When the gas-phase reaction vtms → CH3CHCH2 + Si(CH3)2 (vtms: vinyltrimethylsilane, SiC5H12) is calculated with r²SCAN+rVV10//PBE0-D3(BJ) (remark: not checked against measurements), the reaction enthalpy at 298 K is 276.1 kJ/mol.
When the gas-phase reaction Sc(OiPr)3 + H2O → Sc(OH)(OiPr)2 + iPrOH is calculated with CCSD(T)//PBE0-D3(BJ) (remark: not checked against measurements), the reaction enthalpy at 298 K is 13.0 kJ/mol.
When the gas-phase reaction CH3N(CH3)CH2CHNCH3 → CH3NCHCH2 + N(CH3)2 is calculated with r²SCAN-D4//PBE0-D3(BJ) (remark: not checked against measurements), the reaction enthalpy at 298 K is 233.8 kJ/mol.
When the gas-phase reaction CH3N(CH3)CH2CHCH2 → HN(CH3)2 + CH2CCH2 is calculated with r²SCAN+rVV10//PBE0-D3(BJ) (remark: not checked against measurements), the reaction enthalpy at 298 K is 114.4 kJ/mol.
When the gas-phase ligand exchange Ni(EtCp)2 + AlH3 → NiH(EtCp) + AlH2(EtCp) is calculated with PBE0-D3(BJ)//ωB97X-D3(BJ) (remark: not checked against measurements), the reaction enthalpy at 298 K is 72.1 kJ/mol.
When the gas-phase reaction AlH2Cl → AlHCl + H is calculated with rev-vdW-DF2//PBE0-D3(BJ) (remark: not checked against measurements), the reaction enthalpy at 298 K is 339.4 kJ/mol.
We ran ωB97M-V//PBE0-D3(BJ) on the gas-phase reaction HfBr4 → HfBr3 + Br (remark: not checked against measurements) and found that its reaction enthalpy at 298 K is 422.4 kJ/mol.
When the gas-phase formation of Ir(C2H5)F5 and Zn(C2H5)F from IrF6 and Zn(C2H5)2 via ligand exchange is calculated with CCSD(T)//ωB97X-D3(BJ) (remark: not checked against measurements; strong spin-orbit coupling is left out), the reaction enthalpy at 298 K is -151.6 kJ/mol.
When the gas-phase reaction BH2(vinyl) → BH + C2H4 is calculated with r²SCAN-D4//PBE0-D3(BJ) (remark: not checked against measurements; the program warned about an electronic state), the reaction enthalpy at 298 K is 397.7 kJ/mol.
We ran PW6B95-D3(BJ)//ωB97X-D3(BJ) on the gas-phase silylation Mo(CH2CHCH2)Cp(CO)2 + Si2H6 → Mo(SiH3)Cp(CO)2 + SiH3CH2CHCH2 (remark: not checked against measurements) and found that its reaction enthalpy at 298 K is 43.8 kJ/mol.
We ran ωB97M(2)//PBE0-D3(BJ) on the gas-phase reaction Ru(Me-amd)2 + H2O → Ru(OH)(Me-amd) + HMe-amd (Me-amd: N,N'-dimethylacetamidinato) (remark: not checked against measurements) and found that its reaction enthalpy at 298 K is 134.8 kJ/mol.
When the gas-phase oxidative addition Rh(EtCp) + HCl → RhH(EtCp)Cl is calculated with ωB97M-V//ωB97X-D3(BJ) (remark: this method missed its lab check on transition metals' reaction enthalpies), the reaction enthalpy at 298 K is -187.4 kJ/mol, the Gibbs energy of reaction at 100 °C and 1 bar is -127.3 kJ/mol, the Gibbs energy of reaction at 200 °C and 1 bar is -110.7 kJ/mol, the Gibbs energy of reaction at 300 °C and 1 bar is -94.2 kJ/mol and the Gibbs energy of reaction at 400 °C and 1 bar is -77.7 kJ/mol.
When the gas-phase reaction Zr(MeCp)2Me(OMe) + NH3 → Zr(MeCp)2Me(NH2) + MeOH is calculated with ωB97M-V//PBE0-D3(BJ) (remark: not checked against measurements), the reaction enthalpy at 298 K is 66.4 kJ/mol, the Gibbs energy of reaction at 298 K and 1 bar is 64 kJ/mol, the Gibbs energy of reaction at 500 K and 1 bar is 61 kJ/mol and the Gibbs energy of reaction at 700 K and 1 bar is 56 kJ/mol.
When the gas-phase reaction SiCl3N(C(CH3)(NCH(CH3)2))(CH(CH3)2) → SiCl3NHCH(CH3)2 + CH3CH(CH3)NCCH2 is calculated with rev-vdW-DF2//PBE0-D3(BJ) (remark: not checked against measurements), the reaction enthalpy at 298 K is 132.2 kJ/mol.
We ran r²SCAN-D4//ωB97X-D3(BJ) on the gas-phase oxidative addition RhCp + NH3 → RhH(NH2)Cp (remark: the same calculation in ωB97M-V missed its lab check on transition metals' reaction enthalpies) and found that its reaction enthalpy at 298 K is -165.8 kJ/mol.
We ran ωB97M(2)//PBE0-D3(BJ) on the gas-phase reaction Al(hfac)Cl2 → AlCl2 + hfac (hfac: hexafluoroacetylacetonate) (remark: not checked against measurements) and found that its reaction enthalpy at 298 K is 573.4 kJ/mol.